Simulation summary

r2SCAN gives the (010) surface of Ta5Ru6Pt (Immm, orthorhombic) (thickness t = 10.2 Å) a work function of 4.0 eV.

PBEsol gives neutral V_Ag in TaCo4Ag (F-43m, cubic) (periodic cell with 24 atoms) a density of states within about 0.4 eV of the Fermi level of 1.323 states/eV per atom, a spin polarisation near the Fermi level of -45.87 %, a net spin moment of the cell of 12.68 μB and a largest spin moment on one atom of 1.026 μB.